Calculated properties

LAK on r2SCAN geometries predicts that a Ga atom (bonded to 4 O; 2.92 Å from the defect) at interstitial H (charge +1; as a hydroxyl; nearest metals Zn at 2.4 Å, In at 2.6 Å, In at 2.7 Å, Ga at 2.9 Å and In at 3.4 Å) in low-density amorphous InGaZnO4 (5.53 g/cm³) (remark: such values missed their lab check; a learned potential made the glass; includes a lasting rearrangement of the glass) has a NQCC C_Q for Ga-71 of -12.3 MHz.

r2SCAN gives a Ga atom (bonded to 5 O; to 4 O without the defect; 3.05 Å from the defect) at an O vacancy holding one H (charge +1; as H on metal; the missing O was bonded to 2 In, 1 Ga and 1 Zn; nearest metals In at 2.0 Å, In at 2.2 Å, Ga at 2.3 Å, Zn at 2.9 Å and Ga at 3.3 Å) in a-In–Ga–Zn–O with cation ratio In:Ga:Zn = 3:1:2 (remark: such values missed their lab check; a learned potential made the glass) a NQCC C_Q for Ga-71 of 22.8 MHz and a quadrupolar asymmetry parameter η_Q of 0.14.

HSE06 on r2SCAN geometries gives a Ga atom (bonded to 5 O at 1.89 to 2.01 Å) in amorphous In-Ga-Zn oxide (In:Ga:Zn = 4:2:3) (defect-free, quenched sample 4) (remark: such values missed their lab check; a learned potential made the glass) a NQCC C_Q for Ga-71 of 13.7 MHz.

LAK on r2SCAN geometries gives a Ga atom (bonded to 4 O at 1.83 to 1.89 Å) (the higher in coupling of 2 such) in a-In–Ga–Zn–O with cation ratio In:Ga:Zn = 1:2:1 (defect-free, melt-quenched sample 4) (remark: such values missed their lab check; a learned potential made the glass) a NQCC C_Q for Ga-71 of 24.4 MHz.

r2SCAN predicts that a Ga atom (bonded to 4 O; 3.64 Å from the defect) at an O vacancy holding two H (charge 0; as two H on metals; the missing O was bonded to 1 Ga and 3 Zn; nearest metals Zn at 2.0 Å, Zn at 2.1 Å, Ga at 2.6 Å, Zn at 2.8 Å and Zn at 3.3 Å) in amorphous In-Ga-Zn oxide (In:Ga:Zn = 1:3:6) (remark: such values missed their lab check; a learned potential made the glass) has a NQCC C_Q for Ga-71 of -23.2 MHz and a quadrupolar asymmetry parameter η_Q of 0.66.

LAK on r2SCAN geometries gives a Ga atom (bonded to 5 O; 3.49 Å from the defect) at an O vacancy (charge +2; the missing O was bonded to 2 In and 2 Ga; nearest metals In at 2.2 Å, Ga at 2.2 Å, Ga at 2.3 Å, In at 2.4 Å and In at 3.0 Å) in amorphous In-Ga-Zn oxide (In:Ga:Zn = 3:2:1) (remark: such values missed their lab check; a learned potential made the glass; includes a lasting rearrangement of the glass) a NQCC C_Q for Ga-71 of 32.2 MHz.

r2SCAN gives a Ga atom (neighbours O at 1.81, 1.83 and 1.92 Å; H at 1.60 Å; nearest metal Ga at 3.06 Å; 1.6 Å from the defect) at an O vacancy holding two H (charge +2; as one H on metal and a hydroxyl; the missing O was bonded to 2 In and 2 Ga; nearest metals Ga at 2.0 Å, In at 2.2 Å, Ga at 2.2 Å, In at 2.7 Å and Ga at 3.4 Å) in amorphous indium-gallium oxide (3:1 In:Ga) (remark: such values missed their lab check; a learned potential made the glass) a NQCC C_Q for Ga-71 of 19.6 MHz and a quadrupolar asymmetry parameter η_Q of 0.38.

LAK on r2SCAN geometries gives a Ga atom (bonded to 4 O; 3.35 Å from the defect) at an O vacancy holding one H (charge -1; as H on metal; the missing O was bonded to 1 In and 2 Ga; nearest metals Ga at 1.5 Å, In at 1.6 Å, Ga at 2.3 Å, Ga at 3.3 Å and Zn at 3.6 Å) in a-In–Ga–Zn–O with cation ratio In:Ga:Zn = 1:4:1 (remark: such values missed their lab check; a learned potential made the glass; metals trap two of the electrons, and in HSE06 such forms are almost never as stable as charge +1; the sign means little, as η is near 1) a NQCC C_Q for Ga-71 of 14.3 MHz.

LAK on r2SCAN geometries gives a Ga atom (bonded to 4 O at 1.79 to 1.88 Å) in amorphous Ga2O3 (defect-free, quenched sample 2) (remark: such values missed their lab check; a learned potential made the glass) a NQCC C_Q for Ga-71 of 37.1 MHz.

r2SCAN predicts that a Ga atom (bonded to 4 O; 3.00 Å from the defect) at interstitial H (charge -1; as a hydroxyl; nearest metals Zn at 2.4 Å, Ga at 2.6 Å, Ga at 2.7 Å, Zn at 3.0 Å and Ga at 3.0 Å) in a-In–Ga–Zn–O with cation ratio In:Ga:Zn = 1:1:2 (remark: such values missed their lab check; a learned potential made the glass; metals trap two of the electrons, and in HSE06 such forms are almost never as stable as charge +1) has a NQCC C_Q for Ga-71 of -28.5 MHz and a quadrupolar asymmetry parameter η_Q of 0.76.

HSE06 on r2SCAN geometries gives a Ga atom (bonded to 5 O at 1.85 to 2.10 Å) in a-In–Ga–Zn–O with cation ratio In:Ga:Zn = 1:3:2 (defect-free, melt-quenched sample 4) (remark: such values missed their lab check; a learned potential made the glass) a NQCC C_Q for Ga-71 of -17.5 MHz.

HSE06 on r2SCAN geometries gives a Ga atom (neighbours O at 1.80, 1.83, 1.85 and 1.86 Å; nearest metal Ga at 2.80 Å; 2.16 Å from the defect) at an O vacancy (charge +2; the missing O was bonded to 4 Ga; nearest metals Ga at 2.2 Å, Ga at 2.2 Å, Ga at 2.5 Å, Ga at 2.7 Å and Ga at 3.5 Å) in amorphous In-Ga oxide (In:Ga = 1:5) (remark: such values missed their lab check; a learned potential made the glass) a NQCC C_Q for Ga-71 of -17.8 MHz and a quadrupolar asymmetry parameter η_Q of 0.52.

HSE06 on r2SCAN geometries gives a Ga atom (bonded to 4 O; 3.48 Å from the defect) (the lower in coupling of 2 such) at interstitial H (charge +1; as a hydroxyl; nearest metals Zn at 2.3 Å, Zn at 2.3 Å, In at 2.6 Å, Ga at 2.8 Å and In at 3.0 Å) in a-In–Ga–Zn–O with cation ratio In:Ga:Zn = 2:1:1 (remark: such values missed their lab check; a learned potential made the glass; the sign means little, as η is near 1) a NQCC C_Q for Ga-71 of -18.4 MHz.

r2SCAN predicts that a Ga atom (bonded to 4 O; to 5 O without the defect; 2.36 Å from the defect) at an O vacancy (charge +2; the missing O was bonded to 2 In, 1 Ga and 1 Zn; nearest metals Zn at 2.0 Å, Ga at 2.4 Å, In at 2.4 Å, In at 2.4 Å and Zn at 3.2 Å) in a-In–Ga–Zn–O with cation ratio In:Ga:Zn = 2:1:2 (remark: such values missed their lab check; a learned potential made the glass; includes a lasting rearrangement of the glass) has a NQCC C_Q for Ga-71 of 22.3 MHz and a quadrupolar asymmetry parameter η_Q of 0.71.

LAK on r2SCAN geometries predicts that a Ga atom (neighbours O at 1.90, 1.91, 1.95 and 1.97 Å; H at 1.67 Å; nearest metal Zn at 2.88 Å; 1.67 Å from the defect) at interstitial H (charge -1; as H on metal; nearest metals Ga at 1.7 Å, Zn at 1.7 Å, In at 3.0 Å, Ga at 3.0 Å and In at 3.2 Å) in a-In–Ga–Zn–O with cation ratio In:Ga:Zn = 2:2:1 (remark: such values missed their lab check; a learned potential made the glass; usually not the lowest form at this charge; includes a lasting rearrangement of the glass; the sign means little, as η is near 1) has a NQCC C_Q for Ga-71 of -14.0 MHz and a quadrupolar asymmetry parameter η_Q of 0.98.

r2SCAN predicts that a Ga atom (bonded to 4 O at 1.84 to 1.88 Å) in a-In–Ga–Zn–O with cation ratio In:Ga:Zn = 5:1:6 (defect-free, melt-quenched sample 4) (remark: such values missed their lab check; a learned potential made the glass) has a NQCC C_Q for Ga-71 of -12.4 MHz and a quadrupolar asymmetry parameter η_Q of 0.62.

r2SCAN predicts that a Ga atom (bonded to 4 O at 1.82 to 1.98 Å) in amorphous gallium-zinc oxide (2:1 Ga:Zn) (defect-free, melt-quenched sample 2) (remark: such values missed their lab check; a learned potential made the glass) has a NQCC C_Q for Ga-71 of 26.7 MHz and a quadrupolar asymmetry parameter η_Q of 0.28.

LAK on r2SCAN geometries gives a Ga atom (bonded to 4 O; 2.74 Å from the defect) at interstitial H (charge +1; as a hydroxyl; nearest metals Ga at 2.5 Å, Ga at 2.7 Å, In at 2.7 Å, In at 2.7 Å and Ga at 2.8 Å) in amorphous indium-gallium oxide (1:1 In:Ga) (remark: such values missed their lab check; a learned potential made the glass) a NQCC C_Q for Ga-71 of 30.3 MHz.

r2SCAN predicts that a Ga atom (bonded to 4 O; 3.14 Å from the defect) at an O vacancy (charge 0; the missing O was bonded to 2 Ga and 1 Zn; nearest metals Ga at 1.4 Å, Ga at 1.6 Å, Zn at 1.7 Å, Ga at 3.1 Å and Ga at 3.5 Å) in a-In–Ga–Zn–O with cation ratio In:Ga:Zn = 1:1:4 (remark: such values missed their lab check; a learned potential made the glass) has a NQCC C_Q for Ga-71 of 7.5 MHz and a quadrupolar asymmetry parameter η_Q of 0.59.

HSE06 on r2SCAN geometries predicts that a Ga atom (bonded to 4 O; 3.43 Å from the defect) at an O vacancy (charge 0; the missing O was bonded to 1 In and 2 Ga; nearest metals Ga at 1.4 Å, Ga at 2.0 Å, In at 2.1 Å, Ga at 3.4 Å and Ga at 3.4 Å) in amorphous indium-gallium oxide (1:2 In:Ga) (remark: such values missed their lab check; a learned potential made the glass) has a NQCC C_Q for Ga-71 of -17.0 MHz.

LAK on r2SCAN geometries gives a Ga atom (bonded to 4 O; 3.81 Å from the defect) at an O vacancy (charge 0; the missing O was bonded to 3 In and 1 Zn; nearest metals Zn at 1.6 Å, In at 2.0 Å, In at 2.2 Å, In at 2.4 Å and In at 3.6 Å) in a-In–Ga–Zn–O with cation ratio In:Ga:Zn = 5:1:3 (remark: such values missed their lab check; a learned potential made the glass; it may ionize in a larger cell) a NQCC C_Q for Ga-71 of 14.0 MHz.